- monoclinic Cu2Te3 (110) surface [C2/m, monoclinic]: optB86b-vdW specific surface energy 0.47 J m⁻²
- moganite (silicon dioxide) [C2/c, monoclinic], substitutional Ge on the O site (Ge_{O}): the study of a defect (r2SCAN, against HSE06's band edges) defect formation energy at mid-gap under the most favorable growth conditions 4.08 eV